First-principles data

GGA-PBEsol run on rocksalt SrO finished: static k value = 19.8 [experiment: static permittivity = 13.3 (273 K, at 2 MHz)]